Calculated properties

Q: What does SOGGA give for monoclinic CdPb<sub>3</sub>Sn<sub>2</sub>S<sub>6</sub> (Pm, no. 6) (under 6 GPa)?
A: The frequency of the lowest Γ-point optical mode (negative values denote imaginary frequencies) is 18.97 cm⁻¹.